Computed values

Formula; Space group; Method; Calculated energy gap [eV]
tetragonal Au2I4Mg; I41/a, tetragonal; HSE06; 3.02
triclinic I2TaTe2; P-1, triclinic; r²SCAN+rVV10; 0.56